1. antiferroelectric lead zirconate (100) with a cubic ZrIr3(100) overlayer: r2SCAN+rVV10 (remark: this method failed a lab check: work of separation) interface separation energy 1.35 J m⁻²
2. face-centered cubic gold(110) with a cubic FeNi3(110) overlayer, lattice match 3: r2SCAN+rVV10 interface separation energy 3.04 J m⁻², minimum interfacial distance 2.52 Å, work function of FeNi3 minus that of Au -0.689 eV